Calculated properties

| Formula | Space group | Case | Theory | Remark | Result |
|---|---|---|---|---|---|
| a parallel bilayer of H-MoTe2 in AbA AbA stacking | - | under a vertical pressure of 0.5 GPa, sites lettered from the bottom, anions in capitals | r2SCAN+rVV10 | not checked against measurements | ΔH relative to AbA BcB 106.09 meV per unit cell; van der Waals gap (distance between facing atomic planes) 4.160 Å |
| OH-terminated α-cristobalite SiO2(101) bearing 4.9 single Si–OH groups per square nanometer | - | C atom (in C9H21HfO3; bonded to H, O and 2 C; one of 3 alike) of the adsorbed product of the step O-H* + Hf(OiPr)4 → O-Hf(OiPr)3* + iPrOH, coverage 0.61 per nm² | r2SCAN ΔSCF on r2SCAN+rVV10 geometries | its lab check passed, but had no case like this; the product may have lower forms | C 1s core-electron binding energy (CEBE) from the adsorbate-free substrate's vacuum level on a scale anchored to one measured line 291.87 eV |
| melt-quenched amorphous InGaZnO4 (quench rate 3 K/ps) | - | Ga atom (bonded to 5 O at 1.84 to 2.29 Å), defect-free, quenched sample 4 | r2SCAN with semicore states | such values missed their lab check; a learned potential made the glass | ⁷¹Ga quadrupole coupling C_Q (eQV_zz/h) 18.3 MHz |
| amorphous WO3 slab with a surface OH density of 4.1 per nm², modeling the native oxide on tungsten | - | reaction BuPO3H2 → O2P(OH)Bu* + H* (by O-H scission; BuPO3H2 = butylphosphonic acid), 1.46 nm² cell, gas at 10 Pa | transition-state theory on rev-vdW-DF2//r2SCAN+rVV10 | this method missed its lab check on sticking probabilities; a lower path may exist; one patch of a glass that a learned potential made; with estimated vibrations | log10[k(250 °C)/s⁻¹] for the adsorbed precursor state reacting 7.2 |
| amorphous hydrogenated silicon carbonitride (a-SiCN:H) containing 21 at.% hydrogen (Si46N32C26H28 model) | - | reaction Si-N + H2O → Si-OH + H-N of one molecule with one Si-N bond, at one 1.79 Å bond picked as typical, with the attacked Si bonded to 3 N and 1 C, and the leaving N to 3 Si at angles of 116° and 120° to the bond, at the transition state | r2SCAN+rVV10 | the glass is a bond-switching model; the attacked bond doesn't fully break; a higher saddle may lie on the way | imaginary frequency ω_i of the unstable mode in an otherwise rigid glass 777 cm-1; Si–N distance (attacked atom to leaving atom) 2.05 Å; separation between the Si under attack and the incoming molecule's O 1.88 Å; distance between the O of the molecule and the transferred H 1.21 Å; distance between the leaving-group nitrogen and the transferring hydrogen 1.25 Å |
| amorphous C96H54 (a-C:H, [H] = 36 at.%) | - | one H2 molecule, at one cell's bottleneck, in a ring of 21 C atoms, centred 1.46 Å from the nearest atom of the undisturbed glass, closest contact H to H 1.82 Å, at the transition state | r2SCAN+rVV10 | the glass is a bond-switching model | highest harmonic frequency from the guest-only partial Hessian 4430 cm-1; 2nd highest guest harmonic frequency in the frozen-host approximation 810 cm-1; ω_harm of the guest (3rd highest mode, fixed host) 390 cm-1; 4th largest harmonic wavenumber of the guest species with the host immobilized 340 cm-1; 5th largest harmonic wavenumber of the guest species with the host immobilized 260 cm-1 |
| polar orthorhombic zirconium oxide | - | aluminum interstitial, with the pure elements as reservoirs | r2SCAN with HSE06 band edges | a lower state may be missing; not checked against measurements | defect formation energy with E_F halfway between the VBM and CBM -0.72 eV; defect charge state q (E_F at midgap) 3 e |
| [Cu(C5H7NO4)(H2O)3] (solvent: water) | - | square pyramidal, doublet, ligand bound by 1 amine N and 1 carboxyl O; ligand, in any protonation state: L-glutamate | B3LYP-D4/C-PCM with 12 explicit outer waters | - | average distance from copper to the coordinated carboxyl oxygen 1.969 Å; average distance from copper to the coordinated amino nitrogen 2.018 Å; average Cu–O_w bond distance 2.154 Å; number of hydrogen bonds donated to outer-sphere water molecules 6; hydrogen-bond number N_HB (donor: outer waters, acceptor: solute) 8 |
| a free-standing (110) film of 3 cation layers cut from α-PbO2-type (Pbcn) TiO2 | - | indexed on a 4.5 × 5.5 × 4.9 Å cell, bare | r2SCAN+rVV10 | this method missed its lab check | percentage change from bulk in the separation of cation layers 1 and 2 (labelled from the surface inwards, mean of upper and lower faces) -1.2 % |
| indium gallium oxide (amorphous, 2 In per 1 Ga) | - | Ga atom (bonded to 4 O; 3.51 Å from the defect) at an O vacancy (charge +2; the missing O was bonded to 3 In and 1 Ga; nearest metals In at 2.1 Å, Ga at 2.1 Å, In at 2.4 Å, In at 2.7 Å and Ga at 3.1 Å) | r²SCAN | such values missed their lab check; a learned potential made the glass | ⁷¹Ga quadrupole coupling C_Q (eQV_zz/h) 23.8 MHz; EFG tensor asymmetry 0.28 |
| corundum (aluminium oxide) | - | tantalum on the aluminum site, charge +2, no free-carrier scattering, 1e20 defects/cm³, averaged over directions | PBEsol (partly with r2SCAN force constants) + T-matrix and Boltzmann transport | the same calculation in r2SCAN missed its lab check on dopants that give free carriers; may not be converged in the phonon mesh | κ_lat at room temperature with the defects modeled as pure mass disorder 26.0 W/m-K |
| pair of neutral Mn and Mo atoms in vacuum | - | lowest electronic state found, classical scattering by the repulsive part of the potential, Mn striking Mo at rest, by laboratory energy | scalar-relativistic r2SCAN | not checked against measurements | elastic stopping cross section at 157 eV 256 eV Å²; elastic stopping cross section at 472 eV 505 eV Å²; elastic stopping cross section at 1573 eV 979 eV Å²; elastic stopping cross section at 4718 eV 1540 eV Å² |
| CNH2 adsorbed on Ru(10-11) | - | - | optB88-vdW//rev-vdW-DF2 | the same calculation in rev-vdW-DF2 missed its lab check | formation energy relative to CH4(g), NH3(g) and H2(g) 0.35 eV |
| cubic rocksalt (B1) GaN with zinc and titanium substituting 8.33% and 8.33% of the cations, respectively | - | stress-free, one quasi-random Ga40Zn4Ti4N48 cell | r2SCAN+rVV10 | this method missed its lab check | total energy difference with respect to the wurtzite phase 715.4 meV per formula unit |
| Zr2Si | I4/mcm | Zr-Si divacancy | GGA-PBEsol | not checked against measurements; its lowest form is 2 × Si vacancy plus Si on Zr's site | complex binding energy for Si vacancy and Zr vacancy (energy released on pairing) 0.53 eV |
| overlayer of HfO2 on (001)-oriented GaAs terminated by gallium atoms | - | model's 8 O atoms bonded to two Ga and one Hf in the amorphous HfO2 in a stack | PBEsol on HSE06 geometries | atoms' shifts narrowly missed their lab check; one small model of the interface | site-averaged O 1s XPS binding energy shift from the mean peak position inside the amorphous HfO2 (initial-state approximation) 0.43 eV; lowest value of the initial-state O 1s core-level shift (CLS) with the mean line inside the a-HfO2 layer taken as zero 0.05 eV; highest O 1s core-level BE shift excluding final-state effects, referenced to the mean line inside the amorphous HfO2 0.74 eV |